First-principles data

α-cristobalite SiO2(101) surface with 4.9 single silanol groups per nm², surface O atom (bonded to Si, and to Hf of the adsorbate; 0.4 Å below the adsorbate-free surface's top heavy atom) beside the adsorbed product of the step O-HfCl3* + MeNH2 → O-HfCl2(NHMe)* + HCl (earlier: HfCl4 binds at O-H and loses Cl as HCl), surface coverage 0.61 nm⁻²; r²SCAN on r²SCAN+rVV10 geometries (remark: the product may have lower forms); Bader atomic charge q(O) in the electronic ground state -1.45 e; q_Bader(O) with the core hole (hole charge included) -0.83 e
a shorted capacitor of polar (Pca21) ZrO2 (001) between Mo(110) electrodes, 6 cation planes thick, bcc Mo strained to fit the film, abrupt single-domain model, polarization counted from cubic fluorite; r²SCAN+rVV10 (remark: not checked against measurements; the film is so thin that its interfaces distort its middle); fraction of the bulk out-of-plane polarization retained at the center of the film 97 %